r²SCAN+rVV10 run on bare Ru(0001), O atom (bonded to 3 Ru of the surface; one of 3 alike) of reacted O3 (split into 3 × O (on Ru)), coverage 0.99 per nm² (remark: other products may be lower) finished: d_min(O_ads–Ru_surf) = 1.96 angstrom, max. O-Ru bond length (adsorbate-substrate) = 2.03 angstrom, height along the surface normal, measured from the adsorbate-free slab's topmost heavy atom = 1.2 angstrom